First-principles data

hybrid DFT (HSE06) run on hexagonal Na2LiBi (space group P63/mmc) finished: calculated band gap = 0.53 eV
DFT (r2SCAN) run on ScZrFeSi2 (space group C2/m) finished: calculated band gap = 0.00 eV
hybrid DFT (HSE06) run on Cs2NaEuBr6 (space group Fm-3m) finished: calculated band gap = 1.60 eV
hybrid DFT (HSE06) run on orthorhombic CeScS3 (space group Pnma) finished: calculated band gap = 2.82 eV